DFT results

[DFT (r2SCAN)] Ba2PtF6 (Cmce): mean Bader charge (Ba) = 1.74 e, mean Bader charge (Pt) = 1.09 e, mean Bader charge (F) = -0.76 e
[r²SCAN+rVV10 shifted to the HSE06 gap] Cs2RbIrBr6 (Fm-3m): refractive index at long wavelengths = 1.84, electronic permittivity = 3.39, refractive index at 589 nm = 1.89, Abbe number = 25, onset of direct absorption at 1 per μm = 3.74 eV, calculated onset above band gap = 0.58 eV
[DFT (r2SCAN)] Na2VOF5 (P1): energy above hull = 23 meV/atom, cohesive energy = 4.53 eV/atom, density = 2.47 g/cm³
[DFT (r2SCAN)] Ta3C (Pmmn): nearest neighbours (Ta–C) = 2.12 Å
[DFT (r2SCAN)] Y2ScIr4Ga3 (P-4m2): unscreened plasma energy of free electrons = 3.59 eV, least unscreened plasma energy over polarisations = 3.21 eV, lowest plasmon = 14.56 eV, sunlight absorbed by an opaque piece = 47 %, daylight through a 10 nm film = 25 %, width of hyperbolic range = 0.00 eV
[DFT (r2SCAN)] Tm2Rh3Ge5 (C2/c): states at the Fermi level = 0.41 per eV per atom
[DFT (r2SCAN)] CaCrNpO6 (C2/c): effective density of valence states at 300 K = 6.7e+19 per cm³, distance to the next valence band of its spin = 0.02 eV, distance to the valence top of the other spin = 1.02 eV
[DFT (r2SCAN)] Ni2HfGa (P63/mmc): mean Bader basin volume (Ni) = 14.4 Å³, mean Bader basin volume (Hf) = 13.4 Å³, mean Bader basin volume (Ga) = 14.2 Å³
[DFT (r2SCAN)] BaZn2Sn2 (I4/mmm), Mössbauer signal from 119Sn nuclei: isomer shift against CaSnO3 or SnO2 (Sn) = 1.90 mm/s, quadrupole splitting (Sn) = -0.88 mm/s, field gradient Vzz (Sn) = 10.6 ×10²¹ V/m², field gradient's asymmetry (Sn) = 0.00
[r²SCAN+U] FrGaCr2O8 (P-3): mean Bader basin volume (Fr) = 38.7 Å³, mean Bader basin volume (Ga) = 6.8 Å³, mean Bader basin volume (Cr) = 7.3 Å³, mean Bader basin volume (O) = 16.6 Å³
[DFT (r2SCAN)] MnCo3Ga2 (P-3m1): bulk modulus = 175 GPa
[DFT (r2SCAN)] Ag2PSe4 (Cmcm): reflectance (450 nm) = 29 %, reflectance (550 nm) = 24 %, reflectance (633 nm) = 19 %, reflectance (650 nm) = 18 %
[r²SCAN shifted to the HSE06 gap] Li4CdO3 (R-3m): refractive index at 589 nm (across c) = 1.83, refractive index at 589 nm (along c) = 1.86
[DFT (r2SCAN)] YPt3As (I4mm): states at the Fermi level per eV per atom of its element (Y 4d) = 0.32, states at the Fermi level per eV per atom of its element (Pt 5d) = 0.32, states at the Fermi level per eV per atom of its element (As 4s) = 0.032, states at the Fermi level per eV per atom of its element (As 4p) = 0.36
[DFT (r2SCAN)] BaLaRh2In4 (Amm2): quadrupole coupling size (La) = 31.6 MHz, highest NQR line (La) = 6.67 MHz
[DFT (r2SCAN)] LaZnGaAl2 (I-4m2): absorption of a small sphere in water (400 to 700 nm) = 11 μm²/μm³, absorption of a small sphere in water (700 to 1350 nm) = 4.2 μm²/μm³
[DFT (r2SCAN)] La2IrPd3Ga4 (P-4m2): nearest neighbours (Ir–Ga) = 2.52 Å, nearest neighbours (Pd–Ga) = 2.52 Å, nearest neighbours (La–Pd) = 3.32 Å
[r²SCAN+rVV10] Cs2KGaCl6 (Fm-3m): mean electron mass = 0.61 m_e
[r²SCAN shifted to the HSE06 gap] Cm4TiO4Se4 (C2/m): calculated onset above band gap = 0.20 eV, onset of direct absorption at 10 per μm = 1.90 eV, efficiency of an ideal solar cell 0.5 μm thick by direct absorption = 27.8 %
[DFT (r2SCAN)] La2YMgCo (P4/mmm): reflectance (450 nm) = 50 %, reflectance (550 nm) = 52 %, reflectance (633 nm) = 58 %, reflectance (650 nm) = 59 %
[DFT (r2SCAN)] Ba2Au3 (R-3m): calculated band gap = 0.00 eV
[DFT (r2SCAN)] HfTiP2 (P63mc): width of hyperbolic range = 0.00 eV, mean interband ε2 from 800 to 2500 nm = 36
[DFT (r2SCAN)] MgMoPd6 (P4/mmm) (remark: metallic, and in good metals electrons carry most of the heat): electronic thermal conductivity by Wiedemann Franz at 300 K = 23 W/(m K), bulk over shear modulus = 2.10, longitudinal sound speed = 5.33 km/s, transverse sound speed = 2.88 km/s, mean sound speed = 3.21 km/s, Debye temperature = 389 K, minimum lattice thermal conductivity = 1.0 W/(m K)
[DFT (r2SCAN)] Ca3Cr3N5 (P-1): elastic constant (C11) = 185 GPa, elastic constant (C12) = 102 GPa, elastic constant (C13) = 55.2 GPa, elastic constant (C22) = 166 GPa, elastic constant (C23) = 110 GPa, elastic constant (C33) = 166 GPa
[DFT (r2SCAN)] LaMg2Al10 (Fmmm): field gradient Vzz (La) = 1.29 ×10²¹ V/m², field gradient's asymmetry (La) = 0.05, quadrupole coupling size (La) = 6.41 MHz, highest NQR line (La) = 1.37 MHz, field gradient Vzz (Mg) = -0.30 ×10²¹ V/m², field gradient's asymmetry (Mg) = 0.57
[DFT (r2SCAN)] Sc7HfZr4 (P2/m): states at Fermi level with spin-orbit coupling = 1.09 per eV per atom, cohesive energy with spin-orbit coupling = 4.67 eV/atom
[DFT (r2SCAN)] AlB2-type BaGa2 (P6/mmm): bulk modulus = 41 GPa
[DFT (r2SCAN)] Fe8Ge2B3 (Pmmn): field gradient Vzz (Ge) = 8.93 ×10²¹ V/m², field gradient's asymmetry (Ge) = 0.54, quadrupole coupling size (Ge) = 42.3 MHz, highest NQR line (Ge) = 6.88 MHz
[DFT (r2SCAN)] Ba4Sr2Y3Sb3O18 (P1): mean electron mass = 0.46 m_e
[DFT (r2SCAN)] NiRhPt (Cm): nearest neighbours (Ni–Pt) = 2.63 Å, nearest neighbours (Ni–Rh) = 2.64 Å, nearest neighbours (Rh–Pt) = 2.65 Å
[DFT (r2SCAN)] WRh9Ga2 (P4/mmm): resistivity times mean free path along worst axis = 16.0 ×10⁻¹⁶ Ω m²
[DFT (r2SCAN)] ScZrFe (C2/m): energy of formation = 0.02 eV/atom